compound; case; theory; remark; d(C_ads–Ir_surf), shortest [angstrom]; d(O_ads–Ir_surf), shortest [angstrom]; largest C-H bond length inside the adsorbate [angstrom]; adsorbate C–C bond length [angstrom]; carbon–oxygen bond length in the adsorbate [angstrom]; oxygen–hydrogen bond length in the adsorbate [angstrom]
CH2CH2OH adsorbed on Ir(111) precovered with 7.8 Cl per nm²; 1.03 nm² cell; rev-vdW-DF2; "the layer rearranges into a higher form than its reference, and a lower one may exist; the search may have missed a lower arrangement of the layer"; 2.12; 2.15; 1.11; 1.49; 1.46; 1.00